[r²SCAN + T-matrix and Boltzmann transport] zinc-blende GaAs, Ni dopant on a Ga site, charge -1, 2 unpaired electrons, no free-carrier scattering (remark: this method missed its lab check on dopants that give free carriers; the defect's scattering is probably a little low; leaves out scattering by the defect's spin or reorientation): defect concentration giving Δκ_L/κ_L,0 = −10% at room temperature = 3.6e+18 per cm³, defect concentration giving Δκ_L/κ_L,0 = −50% at room temperature = 1e+20 per cm³
[HSE06 (partly with r²SCAN force constants) + T-matrix and Boltzmann transport] diamond cubic Si, F on a lattice site, charge +1, F relaxed off the site, no free-carrier scattering (remark: the same calculation in r2SCAN missed its lab check on dopants that give free carriers; from a small supercell, whose images affect the defect strongly; rough, as an atom is too loosely held to be harmonic; rough, as it relaxed to another structure than r2SCAN's; that move may be an artifact of one k-point; rough, as its distortion may be an artifact of one k-point): defect concentration giving Δκ_L/κ_L,0 = −10% at room temperature = 4.8e+17 per cm³, defect concentration giving Δκ_L/κ_L,0 = −50% at room temperature = 1.2e+19 per cm³
[PBEsol (partly with r²SCAN force constants) + T-matrix and Boltzmann transport] 3C-SiC (F-43m), H on C's site, neutral, 1 unpaired electron, H relaxed off the site (remark: the same calculation in r2SCAN missed its lab check; leaves out scattering by the defect's spin or reorientation; may not be converged in the phonon mesh; from a small supercell, whose images affect the defect strongly): defect concentration giving Δκ_L/κ_L,0 = −10% at room temperature = 2.3e+18 per cm³, defect concentration giving Δκ_L/κ_L,0 = −50% at room temperature = 4e+19 per cm³
[r²SCAN + T-matrix and Boltzmann transport] GaInZnO4 (R3m, no. 160), Nb dopant on a Zn site, ordered model, charge +3, no free-carrier scattering, averaged over directions (remark: this method missed its lab check on dopants that give free carriers; the defect's scattering is probably a little low; the real, disordered material conducts heat much less well): defect concentration giving Δκ_L/κ_L,0 = −10% at room temperature = 1.8e+19 per cm³, defect concentration giving Δκ_L/κ_L,0 = −50% at room temperature = 4.1e+20 per cm³
[r²SCAN + T-matrix and Boltzmann transport] wurtzite GaN, Zn dopant on a Ga site, charge -1, no free-carrier scattering, averaged over directions (remark: this method missed its lab check on dopants that give free carriers; the defect's scattering is probably a little low): defect concentration giving Δκ_L/κ_L,0 = −10% at room temperature = 3.3e+19 per cm³, defect concentration giving Δκ_L/κ_L,0 = −50% at room temperature = 6.4e+20 per cm³
[HSE06 (partly with r²SCAN force constants) + T-matrix and Boltzmann transport] ZB InP, As dopant on an In site, neutral (remark: the same calculation in r2SCAN missed its lab check; from a small supercell, whose images affect the defect strongly): defect concentration giving Δκ_L/κ_L,0 = −10% at room temperature = 3.9e+17 per cm³, defect concentration giving Δκ_L/κ_L,0 = −50% at room temperature = 1.2e+19 per cm³
[HSE06 (partly with r²SCAN force constants) + T-matrix and Boltzmann transport] C (Fd-3m), interstitial Mn, charge +1, no free-carrier scattering (remark: the same calculation in r2SCAN missed its lab check on dopants that give free carriers; from a small supercell, whose images affect the defect strongly): defect concentration giving Δκ_L/κ_L,0 = −10% at room temperature = 6.2e+17 per cm³, defect concentration giving Δκ_L/κ_L,0 = −50% at room temperature = 8.4e+18 per cm³
[PBEsol (partly with r²SCAN force constants) + T-matrix and Boltzmann transport] corundum (Al2O3), Mo dopant on an Al site, neutral, 3 unpaired electrons, averaged over directions (remark: the same calculation in r2SCAN missed its lab check; leaves out scattering by the defect's spin or reorientation): defect concentration giving Δκ_L/κ_L,0 = −10% at room temperature = 3.2e+19 per cm³, defect concentration giving Δκ_L/κ_L,0 = −50% at room temperature = 5.8e+20 per cm³